Simulation summary

| Compound | Method | Remark | Shortest Ti–Si bond length between adsorbate and surface [Å] | Nearest-neighbor distance from adsorbate Ti to surface Ti [Å] | Shortest N–Ti bond length between adsorbate and surface [Å] | Shortest Cl–Ti bond length between adsorbate and surface [Å] | Length of the longest Ti-N bond within the adsorbed species [Å] | r(C–N) within the adsorbate [Å] |
|---|---|---|---|---|---|---|---|---|
| Ti(N(CH3)2)2Cl adsorbed on Si/Ti-terminated Ti5Si3(0001) | rev-vdW-DF2 | the program warned about an electronic state | 2.68 | 2.69 | 2.16 | 2.48 | 2.13 | 1.48 |